Computed values

- RhPd2Cu (P4/mmm): DFT (r2SCAN) hyperbolic bandwidth 0.00 eV, mean ε2 over 800–2500 nm (interband only, no Drude term) 58
- Zn2Pd4ScY (R-3m, rhombohedral): DFT (r2SCAN) hyperbolic bandwidth 0.00 eV, mean ε2 over 800–2500 nm (interband only, no Drude term) 19